Simulation summary

Compound, Space group, Case, Functional, Remark, mh* (harmonic average over directions) [mₑ]
C11H12FAtN4O3, P1, -, r²SCAN+D3(BJ), doubtful: the cell isn't fully relaxed, 2.421
MgIn2SiN4, I-42m, +0.8% biaxial strain in the (001) plane, MS0, -, 0.985
Mg2SnSiN4, I-42m, at 1.5 GPa, optB88-vdW, -, 1.401
AuH4WNTe4, I-4, -, DFT-LDA, -, 0.585
La2AgAuO4, P-1, "+2% uniaxial strain along [010], other dimensions held", SCAN, -, 0.864
rhombohedral lead niobium oxide (Pb3Nb2O8), R-3m, keeping the Ba3Nb2O8 lattice, HSE, doubtful, 2.473
trigonal lead cadmium telluride (PbCdTe2), P3m1, -, r²SCAN, doubtful, 0.485
triclinic C10H3Br2Cl2IN2, P1, 1 GPa, rVV10, doubtful, 7.118
monoclinic hafnium platinum selenide (HfPt2Se6), C2/m, -, r²SCAN+rVV10, -, 0.678
fcc Ar, Fm-3m, -, r²SCAN+D3(BJ), doubtful, 2.755
triclinic C4H6N2O4, P-1, -, DFT-LDA, doubtful, 3.358
tetragonal barium gallium oxide (Ba3Ga2O6), I4/mmm, 20 GPa, r²SCAN, -, 1.186
C6H2Cl2N2O, P212121, -, DFT-LDA, doubtful, 7.027
rhombohedral LuClAt2, R3m, -, TASK, -, 0.660
2H-ScCuO2, P6_3/mmc, +1.5% strain applied along the [0001] axis, GLLB-SC, doubtful, 5.760
tetragonal scandium niobium oxide (ScNbO4), P-4m2, -, r²SCAN, -, 1.300